According to HSE06, SrCuTeO5 (C2/c) has a computed band gap of 3.2 eV.

At the r2SCAN level, Ni$_{2}$U$_{3}$P$_{4}$ (C2/m) shows a magnetic moment per atom of 0.7 Bohr magnetons per atom.

At the HSE06 level, Tl$_{2}$GeCl$_{4}$ (I4/mmm) shows a computed min. direct gap of 1.95 eV, a computed band gap with SOC of 1.87 eV and a computed smallest direct gap including spin–orbit coupling (SOC) of 1.87 eV.

According to r2SCAN, ScAgSeS (Cm) has an average atomic basin volume of silver from Bader analysis of 19.5 Å3, an average atomic basin volume of scandium from Bader analysis of 10.4 Å3, an average atomic basin volume of selenium from Bader analysis of 27.7 Å3 and an average atomic basin volume of sulfur from Bader analysis of 25.6 Å3.

At the r2SCAN level, SnZn$_{4}$Ni$_{15}$ (P4/mmm) shows a smallest nickel–nickel separation d$_{min}$ of 2.48 Å, a first-neighbor distance r(Ni–Zn) of 2.49 Å and a first-neighbor distance r(Ni–Sn) of 2.54 Å.

At the r2SCAN level, the 119Sn Mössbauer spectrum of SnMn$_{4}$Ti (F$\bar{4}$3m) shows a Sn isomer shift relative to CaSnO$_{3}$ or SnO$_{2}$ of 1.31 mm/s, an electric quadrupole splitting at the tin nucleus of 0.16 mm/s, a V$_{zz}$(Sn) of -1.90 ×10²¹ V/m² and an asymmetry parameter η of the Sn EFG tensor of 0.00.

At the HSE06 level, ZrGd$_{4}$O$_{4}$Se$_{4}$ (C2/m) shows a computed band gap of 1.8 eV.

According to r2SCAN, CuNi$_{3}$Y$_{2}$P$_{4}$ (P$\bar{4}$m2) has an average Bader charge of Y of 1.78 e, an average Bader charge of Ni of -0.14 e, an average Bader charge of Cu of 0.10 e and an average Bader charge of P of -0.81 e.

At the r²SCAN+rVV10 shifted to the HSE06 gap level, C26H20O4 (P-1) shows a refractive index at 589 nm for light polarized at 45° to b of 1.76, a n (λ = 589 nm, E at 27° to c) of 1.80 and an index of refraction at 34° to the a-axis for a wavelength of 589 nm of 1.92.

At the r²SCAN+rVV10 level, C12H8N2O4S (C2/c) shows an electron DOS effective mass of 5.9 m₀, an effective density of states at the conduction band edge at 300 K of 3.6e+20 per cm³, a spacing of the two lowest CBs of 0.00 eV, a hole effective mass m$_{h}$* of 2.5 m₀, a m*$_{DOS}$,h of 2.5 m₀ and a valence band effective density of states N$_{v}$ at 300 K of 1e+20 per cm³.

According to r²SCAN+rVV10, In$_{4}$TlCl$_{5}$ (I4/m) has an atomic volume of 32 A^3/atom.

At the r2SCAN level, PdNi$_{6}$Co (P4/mmm) shows a first-neighbor distance r(Co–Ni) of 2.44 Å, a smallest nickel–nickel separation d$_{min}$ of 2.44 Å and a first-neighbor distance r(Ni–Pd) of 2.53 Å.